Computed values

Heusler Fe2CrGa was studied in r2SCAN, where its nearest-neighbour Fe–Cr distance equals 2.51 angstrom and its nearest-neighbour Fe–Ga distance equals 2.51 angstrom.
Mo2 O11 V2 in R-3m was studied in r²SCAN+rVV10, where its average QTAIM charge of V equals 2.44 e, its average QTAIM charge of Mo equals 2.77 e and its average QTAIM charge of O equals -0.95 e.
Within r²SCAN shifted to the HSE06 gap, La3SiN3Se2 in R-3 is found to have a n∞ of 2.43, an electronic contribution to the dielectric constant of 5.92, a refractive index at 589 nm of 2.57, a zero-frequency electronic birefringence Δn(0) of 0.001, a Δn at 589 nm of 0.005 and an Abbe's number of 14.
Within r2SCAN, B2 Ba1 O6 Sc1 in R-3 is found to have a G of 28.8 GPa, an elastic modulus (E) of 77.5 GPa, a Poisson's ratio (μ) of 0.35, a ρ_calc of 3.80 g cm⁻³, an inverse volume compressibility of 75.9 GPa and a universal anisotropy index A^U of 3.6.
Within r²SCAN shifted to the HSE06 gap, K2YNb6Cl18 in R-3 is found to have a n⊥c (λ = 589 nm) of 1.06 and a nc(589 nm) of 3.98.
Within r²SCAN+rVV10, Cs1 Np2 Se6 in C2/m is found to have a Fermi-level density of states of 0.35 per eV per atom.
MoPd4Pt4 in I4/mmm was studied in r2SCAN, where its minimum Pt–Pt interatomic distance equals 2.70 angstrom, its nearest-neighbour Mo–Pd distance equals 2.74 angstrom and its nearest-neighbour Mo–Pt distance equals 2.74 angstrom.
Within HSE06, Ba1 P2 S8 Ti1 in P-3 is found to have a calculated minimum direct energy gap of 1.69 eV and a calculated Eg (with SOC) of 1.56 eV.
BaInVF6 in P3m1 was studied in HSE06, where its calculated band gap equals 3.15 eV.
B2 Ir3 Sm1 in P6/mmm was studied in r2SCAN, where its volume-normalised absorption cross-section of a small spherical particle in water over 400–700 nm equals 14 μm²/μm³ and its volume-normalised absorption cross-section of a small spherical particle in water over 700–1350 nm equals 4.8 μm²/μm³.
Within r2SCAN, Cr1 Ga2 Ni1 Rh4 in P4/mmm is found to have a ρ_calc of 10.4 g cm⁻³.
Within r2SCAN, Hf2Ti5In5 in C2/m is found to have a Fermi-level density of states of 0.50 per eV per atom.
Within r2SCAN, Al2 Ga1 Ti5 in I4/mmm (remark: metallic, and in good metals electrons carry most of the heat) is found to have a bulk/shear modulus ratio of 1.84, a speed of sound (longitudinal) of 6.67 km s⁻¹, a transverse speed of sound of 3.75 km s⁻¹, an average acoustic velocity of 4.17 km s⁻¹, a T_Debye of 492 K and a κ_min of 1.2 W/mK.
Within r2SCAN, the 193Ir Mössbauer spectrum of Y4RuIr3 in P4/mmm is found to have an average isomer shift relative to Ir metal of 1.25 mm/s.
Within r2SCAN, CsO2 in C2/m is found to have a bulk/shear modulus ratio of 2.49, a speed of sound (longitudinal) of 2.84 km s⁻¹, a transverse speed of sound of 1.45 km s⁻¹, an average acoustic velocity of 1.63 km s⁻¹, a T_Debye of 169 K and a κ_min of 0.39 W/mK.
Within r²SCAN+rVV10, Hg2SnI2 in Cmmm is found to have a mean imaginary part of the interband dielectric function from 800 to 2500 nm of 8.8.
Within r2SCAN, Ca4 Pt1 Sn3 in Pmm2 is found to have a (ρλ)_max (worst transport axis) of 76.7 ×10⁻¹⁶ Ω m².
Within r2SCAN, Co1 In1 La4 Sb1 in Cmcm is found to have a C44 of 17.2 GPa, a C55 of 32.5 GPa and a C66 of 21.0 GPa.
Within HSE06, As1 Ba2 Cu1 O1 in P21/m is found to have a calculated band gap of 1.20 eV.
Within r²SCAN+rVV10, Cs2 O2 Pt1 Rb1 in Pnnm is found to have an electron band mass of 11.00 m0.
Within r2SCAN, S1 Se2 Zr1 in P21/m is found to have a r²SCAN energy gap without spin-orbit interaction of 0.84 eV.
KCeVO5 in C2/c was studied in r2SCAN, where its conduction-band density-of-states effective mass equals 35 m0, its Nc at room temperature equals 5.2e+21 per cm³, its energy distance from the lowest conduction band to the next equals 0.00 eV, its mh* equals 2.0 m0, its hole density-of-states effective mass equals 6.9 m0 and its effective density of states for holes at room temperature equals 4.5e+20 per cm³.
As measured, Cd1 S1 (P63mc) has an electronic permittivity of 5.26 and a size of the birefringence of 0.03 (single crystal). As measured, Cd1 S1 (phase not stated) has a refractive index of 2.5 (average index, visible). Within r²SCAN+rVV10 shifted to the HSE06 gap, Cd1 S1 in I4/m is found to have a n∞ of 2.14, an electronic contribution to the dielectric constant of 4.59, a refractive index at 589 nm of 2.29, a zero-frequency electronic birefringence Δn(0) of 0.008, a Δn at 589 nm of 0.026 and a threshold energy for direct absorption of 1 per micrometer of 2.40 eV.
Within r2SCAN, Ir1 Mo2 Ni6 in Fmmm is found to have a mean atomic volume of 12.0 Å³/atom.
Within r2SCAN, B1 Ir2 Rh4 Sc2 in I4/mmm is found to have a C11 of 382 GPa, a C12 of 141 GPa, a C13 of 167 GPa, a C33 of 380 GPa, a C44 of 127 GPa and a C66 of 98.3 GPa.
Within r2SCAN, Ca2 P3 Pd4 in I-4m2 is found to have a G of 37.6 GPa, an elastic modulus (E) of 101 GPa, a Poisson's ratio (μ) of 0.35, a ρ_calc of 6.17 g cm⁻³, an inverse volume compressibility of 114 GPa and a universal anisotropy index A^U of 0.19.
Cu1 Ir5 Zn6 in Cmmm was studied in r2SCAN, where its Ir 5d projected DOS at the Fermi level (states/eV per Ir atom) equals 0.86, its Cu 3d projected DOS at the Fermi level (states/eV per Cu atom) equals 0.14 and its Zn 3d projected DOS at the Fermi level (states/eV per Zn atom) equals 0.029.
SrLa2YIr in P4/mmm was studied in r2SCAN, where its Sr 4d projected DOS at the Fermi level (states/eV per Sr atom) equals 0.71, its La 5d projected DOS at the Fermi level (states/eV per La atom) equals 1.17, its La 4f projected DOS at the Fermi level (states/eV per La atom) equals 0.11, its Y 4d projected DOS at the Fermi level (states/eV per Y atom) equals 0.88 and its Ir 5d projected DOS at the Fermi level (states/eV per Ir atom) equals 0.16.
HfTaV4 in F-43m was studied in r2SCAN, where its plasma energy ħω_p equals 3.19 eV, its RMS Fermi velocity equals 2.04 ×10⁵ m/s, its figure of merit ρ0λ equals 12.1 ×10⁻¹⁶ Ω m² and its current spin polarisation P equals 9 %.
B1 Cu2 Se4 Sr1 in I-42m was studied in r2SCAN, where its average QTAIM charge of Sr equals 1.51 e, its average QTAIM charge of Cu equals 0.46 e, its average QTAIM charge of B equals 0.88 e and its average QTAIM charge of Se equals -0.83 e.
LiAl(IO3)4 in P-1 was studied in r²SCAN+rVV10, where its average QTAIM charge of Li equals 0.91 e, its average QTAIM charge of Al equals 2.61 e, its average QTAIM charge of I equals 2.75 e and its average QTAIM charge of O equals -1.21 e.
Within r2SCAN, Ag2 Mn1 Zn4 in Cmmm is found to have a net magnetic moment μ of 0.55 μ_B/atom.